DFT results

the reaction Ru(Me-amd)* + O* → Ru* + CH3NC(CH3)(O)NCH3* on Ru(0001), Me-amd: N,N'-dimethylacetamidinate by harmonic transition-state theory on r2SCAN+rVV10//rev-vdW-DF2 (remark: the same calculation in rev-vdW-DF2 missed its lab check on barriers; the saddle is only one stage's, and another may be higher; DFT didn't follow the whole path) → log10 of the forward rate constant in s⁻¹ (200 °C, per site at unit coverages) -14.9, log10 of the forward rate constant in s⁻¹ (300 °C, per site at unit coverages) -10.2, log10 of the forward rate constant in s⁻¹ (400 °C, per site at unit coverages) -6.9, log10 of the backward rate constant in s⁻¹ (300 °C, per site at unit coverages) 0.2
the gas-phase dissociation InCl2(NEtMe)⁺ → InCl2 + NEtMe⁺ (rearranged) by ωB97M-V//ωB97X-D3(BJ) (remark: not checked against measurements; the ion is at best metastable) → dissociation energy at 0 K -0.37 eV
a-SiO2 with 4.1 Si-CH3 groups/nm², etch step (*O)3Si(CH3) + HF(g) + HF(g) → (*O)3SiF + CH4(g) + HF(g) (HF replacing CH3, with a second HF as the proton's relay), at the Si that starts bonded to O at 1.61, O at 1.64, O at 1.66 and C at 1.84 Å, whose 1.84 Å bond breaks, 1.45 nm² cell by r2SCAN+rVV10 (remark: one patch of a glass that a learned potential made; one site of one small amorphous model; charges from the smooth valence density) → Bader charge of the reacting Si atom at the transition state 3.16 e, Bader charge of the reacting C atom at the transition state -0.73 e
COOH on the (110) surface of molybdenum precovered with 10.7 fluorine atoms per nm², 1.12 nm² cell by RPBE//rev-vdW-DF2 (remark: the same calculation in rev-vdW-DF2 missed its lab check on clean surfaces; the layer rearranges into a higher form than its reference, and a lower one may exist; the layer has a lower arrangement that the search missed) → formation energy (against H2O(g), CH4(g) and H2(g)) 1.51 eV, change in adsorption energy from the clean surface (positive if weaker) -0.03 eV
anatase TiO2 with 2 Y for Ti and 2 F for O in 8 formula units, lowest arrangement found, stress-free, space group P-1 by r2SCAN+rVV10 (remark: not checked against measurements; the anatase cell is partly reconstructed) → effective coordination number of Y 6.7, largest displacement of Y from its ideal site 0.67 Å, largest displacement of O from its ideal site 1.06 Å, largest displacement of F from its ideal site 0.87 Å
unsupported 6-cation-layer HfO2 (-111) slab cleaved from the monoclinic P21/c phase, bare, doped with 1 Y for Hf and 1 interstitial H per 44 Å² cell, dopants in the middle layers by PBEsol on r2SCAN+rVV10 geometries (remark: not checked against measurements) → solution energy (taking up bixbyite Y2O3 and H2O and giving off monoclinic HfO2) 0.125 eV per Y, magnitude of the change on doping in the vacuum-level step 0.13 eV
bare cubic TaN(100), distorted, C atom (bonded to 3 H and Si) of intact adsorbed SiMe2(NMe2)2, coverage 0.65 per nm² by r2SCAN ΔSCF on r2SCAN+rVV10 geometries (remark: not checked against measurements; the thin slab distorts; the surface is metastable, as it has a lower form; partly dissociated, with a bond stretched by over 18%; the slab is probably too thin, so it may be 0.4 eV off) → initial-state part of the C 1s shift (relative to C bonded to 3 H and Si in gaseous SiMe2(NMe2)2, after adding the adsorbate-free surface's work function) 0.79 eV
clean RuAl(110) slab, Si atom (in C4H12N2Si; bonded to 2 N, and to 2 Ru and Al of the surface) of reacted SiH2(NMe2)2 (split into C4H12N2Si (on Al and Ru) and 2 × H (on Ru)), coverage 1.00 per nm² by PBEsol ΔSCF on r2SCAN+rVV10 geometries (remark: not checked against measurements; other products may be lower) → core-level Si 2p3/2 binding-energy shift (relative to Si bonded to 2 H and 2 N in gaseous SiH2(NMe2)2, after adding the adsorbate-free surface's work function) -1.43 eV
amorphous InGaZnO4 cooled from the melt at 270 K/ps, O atom (bonded to 2 In and 2 Zn; 3.89 Å from the defect) at an O vacancy holding two H (charge +2; as one H on metal and a hydroxyl; the missing O was bonded to 2 Ga and 1 Zn; nearest metals Ga at 1.8 Å, Zn at 1.9 Å, Ga at 2.4 Å, In at 2.8 Å and Zn at 3.6 Å) by DFT (r2SCAN) (remark: not checked against measurements; a learned potential made the glass; includes a lasting rearrangement of the glass; without the cell's charged background, about 0.2 eV higher per unit of positive charge; with the core hole its sign may differ) → initial-state O 1s binding-energy shift (relative to its element's mean in the defect-free film) 0.15 eV, initial-state O 1s binding-energy shift (relative to the same atom without the defect) 0.34 eV
gas-phase reaction SeH(iBu) → SeH2 + Me2C=CH2 by r2SCAN-D4//PBE0-D3(BJ) (remark: not checked against measurements) → reaction enthalpy at 298 K 66.4 kJ/mol
bixbyite In2O3 [Ia-3], N on O's site, charge 0, spin 1/2, about C1 symmetry, nucleus: O with 4 In at 2.11 to 2.27 Å, 2.88 Å from the atom with the most spin by PBEsol on HSE06 geometries → isotropic ¹⁷O hyperfine coupling a -6.82 MHz, axial ¹⁷O hyperfine coupling b (A∥ = a + 2b) -9.67 MHz, net spin on the atom (in its Voronoi cell) 0.056 electrons
gaseous TaH2⁺, triplet, cation of: tantalum dihydride by ωB97X-D3(BJ) → harmonic wavenumber (mode 1 of 3 in ascending order) 675 cm-1, harmonic wavenumber (mode 2 of 3 in ascending order) 2005 cm-1, harmonic wavenumber (mode 3 of 3 in ascending order) 2018 cm-1
single gas-phase pair of neutral Fe and Sr atoms, lowest electronic state found, spin-unrestricted by scalar-relativistic r2SCAN → expectation value of S² (2 Å apart) 2.26, expectation value of S² (2.2 Å apart) 2.53, expectation value of S² (2.4 Å apart) 6.20
Mg and Ti co-doped wurtzite GaN (16.7% and 16.7% of cation sites, respectively), (0001) film at -2% biaxial strain, one quasi-random Ga32Mg8Ti8N48 cell by r2SCAN+rVV10 → mean Bader charge of Ga 1.66 e, mean Bader charge of Mg 1.69 e, mean Bader charge of Ti 2.03 e, mean Bader charge of N -1.73 e
amorphous indium gallium zinc oxide (In:Ga:Zn = 2:3:1 in atomic ratio) with interstitial hydrogen, mean over sites by HISS + transition-state theory with r2SCAN prefactors (remark: a learned potential made the glass; not checked against measurements) → log10 of the lowest-barrier hop's rate per second (charge +1, the proton moves to another O, at 100 °C) 4.7, log10 of the lowest-barrier hop's rate per second (charge +1, the proton moves to another O, at 250 °C) 7.0, log10 of the lowest-barrier hop's rate per second (charge +1, the proton moves to another O, at 400 °C) 8.3
bare Pnma-NiSi(010) (shortest cell edge along b), C atom (in C4H10Al; bonded to 3 H and C; one of 2 alike) of reacted AlEt3 (split into C4H10Al (on Ni) and C2H5 (on Si)), coverage 0.89 per nm² by PBEsol ΔSCF on r2SCAN+rVV10 geometries (remark: its lab check passed, but had no case like this; the thin slab distorts; the surface is metastable, as it has a lower form; other products may be lower) → core-level C 1s binding energy (from the Fermi level, calibrated to one measured line) 284.50 eV